First-principles data

- H diffusion along the Σ3 (111)[1-10] symmetric tilt grain boundary in fcc Al: r2SCAN (remark: this method missed its lab check) segregation energy from its most stable site in bulk Al (negative if bound) -0.03 eV